First-principles data

Pd8Zn2Sb [C2/m], (110) face, 7.7 Å film / HSE06 (remark: doubtful: it includes the strain energy of another functional's geometry) / surface energy σ 1.38 J m-2